- Sc2ZrTaN4 (P2/m), +0.75% uniaxial strain along [001]: DFT-PBEsol DOS near E$_F$ (about ±0.2 eV) 0.275 states/eV per atom, strain energy per atom 0.725 meV atom⁻¹, uniaxial normal stress (compression negative) 2.945 GPa
- trigonal BaLuP$_2$O$_8$ (P-3m1, No. 164): DFT-HSE06 mean atomic volume 15.9 Å^3/atom